We ran rev-vdW-DF2 on subsurface carbon occupying an interstitial position in Al-terminated NiAl(100) (C areal density 1.5 nm⁻², energetically preferred site in the top 2.15 Å of the solid) (remark: a host atom moved far off its site; metastable, as a structure with a displaced host atom lies lower) and found that its height of C above the clean surface's top atoms is -0.78 Å, its distance from C to the nearest Ni is 1.98 Å, its distance from C to the nearest Al is 2.01 Å and its Bader charge of C is -1.55 e.